Computed values

[r²SCAN] tetragonal CdCuOS (space group #129), +0.75% biaxial strain in the (100) plane: density of states within about 0.2 eV of the Fermi level = 0.242 states/eV per atom, energy relative to the unstrained cell = 0.454 meV/atom, mean in-plane stress, positive in tension = 0.735 GPa
[r²SCAN] trigonal Ag3Ga2 (space group #164): density of states within about 0.2 eV of the Fermi level = 0.242 states/eV per atom
[r²SCAN] rhombohedral BaIr2Cd (space group #166): density of states within about 0.2 eV of the Fermi level = 0.607 states/eV per atom
[HSE12s] tetragonal SrZn2GaSi (space group #107), +0.8% uniaxial strain along [100]: density of states within about 0.2 eV of the Fermi level = 0.208 states/eV per atom, energy relative to the unstrained cell = 0.469 meV/atom, uniaxial stress, positive in tension = 0.908 GPa
[PBEsol+SOC] TiAu2Cu (space group P4mm): density of states within about 0.2 eV of the Fermi level = 0.798 states/eV per atom, largest spin moment on one atom = 0.471 μB, largest orbital moment on one atom, in size = 0.012 μB
[rev-vdW-DF2] tetragonal InCu2SiS4 (space group #121): density of states within about 0.2 eV of the Fermi level = 0.247 states/eV per atom
[vdW-DF-cx] Ti3Ir2NiZnAl2 (space group Amm2): density of states within about 0.2 eV of the Fermi level = 0.592 states/eV per atom
[BEEF-vdW] Mg3NbIr4 (space group P4/mmm): density of states within about 0.2 eV of the Fermi level = 0.235 states/eV per atom
[r²SCAN] tetragonal TaTiSi2As2 (space group #99), on the lattice of TaVSi2As2: density of states within about 0.2 eV of the Fermi level = 0.252 states/eV per atom, Drude plasma energy (mean over directions) = 3.765 eV, Drude plasma energy (in the basal plane) = 4.336 eV, Drude plasma energy (along c) = 2.220 eV, resistivity times mean free path, ρλ (mean over directions) = 19.79 10⁻¹⁶ Ω m², resistivity times mean free path, ρλ (in the basal plane) = 15.06 10⁻¹⁶ Ω m²
[GGA-PBEsol] BaCu2Al (space group R-3m): density of states within about 0.2 eV of the Fermi level = 0.547 states/eV per atom, mean Fermi velocity = 5.401 10⁵ m/s
[r²SCAN] MnP-type PtGe, +1.5% biaxial strain in the (100) plane, other dimensions held: density of states within about 0.2 eV of the Fermi level = 0.259 states/eV per atom, energy relative to the unstrained cell = 7.565 meV/atom, mean in-plane stress, positive in tension = 4.700 GPa
[BEEF-vdW] tetragonal ScZrP2 (space group #123): density of states within about 0.2 eV of the Fermi level = 0.360 states/eV per atom, mean Fermi velocity = 6.773 10⁵ m/s, shear modulus (Hill average) = 74.07 GPa, Young's modulus (Hill average) = 183.4 GPa, elastic constant C11 = 208.9 GPa, elastic constant C12 = 102.5 GPa
[LDA] trigonal ordered Ga0.25In0.75As (space group #164) (remark: doubtful): density of states within about 0.2 eV of the Fermi level = 0.429 states/eV per atom
[GGA-PBEsol] tetragonal SrYSi (space group #129), on the lattice of SrYGa: density of states within about 0.2 eV of the Fermi level = 0.953 states/eV per atom, Drude plasma energy (mean over directions) = 2.761 eV, Drude plasma energy (in the basal plane) = 2.810 eV, Drude plasma energy (along c) = 2.661 eV, resistivity times mean free path, ρλ (mean over directions) = 21.34 10⁻¹⁶ Ω m², resistivity times mean free path, ρλ (in the basal plane) = 20.02 10⁻¹⁶ Ω m²
[vdW-DF-cx] tetragonal Cu3Si (space group #139): density of states within about 0.2 eV of the Fermi level = 0.243 states/eV per atom, mean Fermi velocity = 8.827 10⁵ m/s
[GGA-PBEsol] inverse perovskite La3InO: density of states within about 0.2 eV of the Fermi level = 0.620 states/eV per atom
[r²SCAN] Cu2Ag (space group P-3m1) (remark: doubtful): density of states within about 0.2 eV of the Fermi level = 0.326 states/eV per atom
[r²SCAN] hexagonal MgYCu2 (space group #194): density of states within about 0.2 eV of the Fermi level = 0.717 states/eV per atom
[GGA-PBEsol] orthorhombic Ba2Cu3S5 (space group #65), +2% biaxial strain in the (001) plane: density of states within about 0.2 eV of the Fermi level = 0.372 states/eV per atom, energy relative to the unstrained cell = 9.849 meV/atom, mean in-plane stress, positive in tension = 3.319 GPa
[HSE] hexagonal ZrTe (space group #187), +0.75% uniaxial strain along [11-20]: density of states within about 0.2 eV of the Fermi level = 0.096 states/eV per atom, energy relative to the unstrained cell = 0.422 meV/atom, uniaxial stress, positive in tension = 0.750 GPa
[revTPSS] GaAs (space group P63/mmc): density of states within about 0.2 eV of the Fermi level = 0.421 states/eV per atom, mean Fermi velocity = 8.124 10⁵ m/s
[r²SCAN+rVV10] rhombohedral Ti3Nb3Au2 (space group #155): density of states within about 0.2 eV of the Fermi level = 0.610 states/eV per atom
[SOGGA11] hexagonal YZrCu2Al2 (space group #187), on the lattice of YZrCu2Ga2: density of states within about 0.2 eV of the Fermi level = 0.864 states/eV per atom
[rev-vdW-DF2] monoclinic Ga3BNAs3 (space group #8): density of states within about 0.2 eV of the Fermi level = 0.089 states/eV per atom